| Formula | Symmetry | System | Method | Wavenumber of the lowest-lying optical phonon at the Brillouin zone centre (negative if imaginary) [cm⁻¹] |
|---|---|---|---|---|
| ordered In0.2Al0.8P | R3m | under an applied pressure of 4.5 GPa | PET-OMAD-S (machine-learned potential) | 44.75 |